According to WC, the (110) surface of chalcopyrite ZnSnAs2 in I-42d (10.3 Å film) has a calculated smallest direct gap of 0.408 eV. As measured, bulk ZnSnAs2 (I-42d) has a band gap of 0.7 eV.